Simulation summary

r²SCAN run on tetragonal Sr21Nd6O26 in I4/mmm, No. 139 (remark: 4f levels left out) finished: calculated E_gap = 0.0 eV